Calculated properties

Formula; Space group; Case; measured; Functional; Remark; Surface energy γ [J m⁻²]
PtPdGe2 (platinum palladium germanide); Pmn21; (100) slab, 7.4 Å film; -; MACE-MPA-0 (machine-learned potential); -; 1.07
Ti-W compound TiW; Cmmm; (010) slab, 6.8 Å film; -; DFT-PBEsol; doubtful: it includes the strain energy of another functional's geometry; 2.89
Al2PSb; P3m1; (11-20) surface, 4.1 Å film; -; DFT-PBEsol; -; 0.54
ordered Sc0.6Al0.4N(010) slab; Immm; 4.4 Å film; -; PET-OMat-S+D3(BJ) (machine-learned potential); -; 1.51
monoclinic HfO2; P21/c; (010) surface, 7.7 Å film; -; DFT-PBEsol; -; 2.74
SrAgCoAs2 (strontium silver cobalt arsenide); P4/nmm; (100) slab, 6.5 Å film; -; vdW-DF-C09; doubtful: it includes the strain energy of another functional's geometry; 1.25
stishovite (silica); P42/mnm; (110) slab, 6.0 Å film; SiO2 (amorphous, fused silica): mean surface energy 0.3 J/m² (approximate, solid-vapour); non-SCC DFTB (tight binding); -; 0.62
HfVSi4; Amm2; (010) surface, 7.1 Å film; -; DFT-PBE; -; 1.61